First-principles data

Q: What does transition-state theory on r²SCAN+rVV10 (no better than guessing on published processes) give for the initial uptake of MoCl5 with no inhibitor on bare Mo(110) versus α-cristobalite SiO2(101) with 4.9 Cl per nm² (P$_{prec}$ = 10 Pa) (remark: this method missed its lab check on sticking probabilities; first steps on ideal surfaces, not a film's selectivity; the limits are for a further step that takes 1 s or no time; this approach missed its lab check on selectivity; uptake on Mo(110) may be too high)?
A: The lower limit of log10 of the uptake rate on Mo(110) over that on chlorinated cristobalite (400 °C) is 13.5, the lower limit of log10 of the uptake rate on Mo(110) over that on chlorinated cristobalite (550 °C) is 11.9, the upper limit of log10 of the uptake rate on Mo(110) over that on chlorinated cristobalite (400 °C) is 14.7 and the upper limit of log10 of the uptake rate on Mo(110) over that on chlorinated cristobalite (550 °C) is 15.0.